Simulation summary

We ran B3PW91 on BrCl2IMn2 (Cm, no. 8) (parallel spin alignment) and found that its magnetic moment is 1.67 μB/atom. When Sc3Zn5 (Cmmm, no. 65) is calculated with PET-OMAD-S (machine-learned potential) (remark: without LO-TO splitting), the highest zone-center phonon is 248 cm-1. We ran SCAN+rVV10 on HfMnRhFe (P-42m) (remark: doubtful: it includes the strain energy of another functional's geometry) and found that its formation energy is -0.41 eV/atom. When Sc3Ni2Cd (P4/mmm) is calculated with LAK, the density of states within about 0.2 eV of the Fermi level is 0.694 states/eV per atom. We ran CHGNet 0.3.0 (machine-learned potential) on HfGaIr2 (Fm-3m) (on the lattice of HfMnIr2) and found that its elastic constant C11 is 197.2 GPa, its elastic constant C12 is 226.6 GPa and its elastic constant C44 is -95.73 GPa. When Co4Pt3Ni3 (P3m1) is calculated with r²SCAN, the density of states within about 0.2 eV of the Fermi level is 0.979 states/eV per atom, the spin polarisation near the Fermi level is -68.74 % and the largest spin moment on one atom is 2.140 μB. When Au4Ba2CuGe3 (P-4m2, no. 115) is calculated with PET-MAD-S 1.6 (machine-learned potential), the bulk modulus is 71 GPa. When Mg2ScZn (I4/mmm, no. 139) is calculated with r²SCAN, the formation energy is -0.20 eV/atom.